First-principles data

- trigonal ordered Sn0.25Si0.25Ge0.5 in P-3m1, No. 164, (10-10) surface plane, hydrogen-terminated film, 14.3 Å thick: r2SCAN EA 3.99 eV
- orthorhombic Ge3Si2Sn in Cmc21, No. 36, (0 1 0) surface plane, hydrogen-terminated film, 10.5 Å thick: HSE06 calculated VBM–CBM gap 0.62 eV
- Mg4Sc5Al in P4/mmm, (110) surface, 5.0 Å film: MACE-MPA-0 (machine-learned potential) surface formation energy 0.96 J m-2
- cubic Ti3Zn in Pm-3m, No. 221: SG4 V/N 15.6 A^3/atom